Simulation summary

compound  symmetry  case  theory  result
HfNbS$_{4}$  -  freestanding sheet  PBEsol  theoretical energy gap 0.00 eV
trigonal AlN$_{2}$W(11$\bar{2}$0) slab  P3m1  9.0 Å film  PBE  mean nearest-neighbour (NN) spacing 1.892 Å; z$_{max}$ − z$_{min}$ of the slab's atomic positions 7.745 Å; shortest nearest-neighbor distance 1.830 Å
tetragonal Co$_{2}$Fe$_{3}$Pt(110) slab  P4/mmm  5.9 Å film  PBE  near-Fermi-level density of states (DOS, window half-width ≈ 0.2 eV) 0.895 states/eV per atom; spin polarization around the Fermi energy -66.63 %; largest on-site spin moment 2.994 μB
trigonal HgSeTeZn  P3m1  -  SevenNet-l3i5 (machine-learned potential)  V/N 30.1 Å3/atom
orthorhombic NbSe$_{8}$TaW$_{2}$  Pmm2  -  rev-vdW-DF2  near-Fermi-level density of states (DOS, window half-width ≈ 0.4 eV) 0.385 states/eV per atom
Ni3In2Bi2  C2/m  (001) surface, 15.4 Å film  vdW-DF-C09  theoretical energy gap 0.00 eV
D022 Pd$_{3}$V(100) slab  I4/mmm  7.6 Å film  PBEsol  near-Fermi-level density of states (DOS, window half-width ≈ 0.2 eV) 1.008 states/eV per atom; spin polarization around the Fermi energy 41.79 %; largest on-site spin moment 1.223 μB
orthorhombic Hg$_{2}$Te$_{3}$Zn  Imm2  -  PBEsol+D3  V/N 30.7 Å3/atom
alpha-Bi$_{2}$O$_{3}$(010) slab  P2$_{1}$/c  16.2 Å film  rSCAN  conduction band minimum below the vacuum level 2.84 eV
orthorhombic HfN$_{4}$Ti$_{2}$Zr  Pmmm  molybdenum substituting for zirconium (MoZr), 1 in 4  PBEsol  near-Fermi-level density of states (DOS, window half-width ≈ 0.4 eV) 0.388 states/eV per atom
CdAs  Pbca  (001) surface, 8.2 Å film  PBE  mean nearest-neighbour (NN) spacing 2.568 Å; z$_{max}$ − z$_{min}$ of the slab's atomic positions 5.956 Å; shortest nearest-neighbor distance 2.490 Å
MgF2  Pa-3  (001) surface, 9.9 Å film  PBEsol  specific surface energy 0.87 J/m²